Simulation summary

We ran DFT (r2SCAN) on Pb₃Sn₃STe₅ in No. 47 ([001] axis strained uniaxially by +1.5%) and found that its energy relative to the unstrained structure is 1.183 meV per atom and its σ (uniaxial, tension positive) is 0.795 GPa.

We ran DFT (PBE) on ordered MnS₀.₅Se₀.₅ in No. 21 and found that its a is 5.570 Å, its b is 5.668 Å, its cell length c is 5.667 Å, its density is 4.101 g/cc and its mean nearest-neighbour distance is 2.410 Å.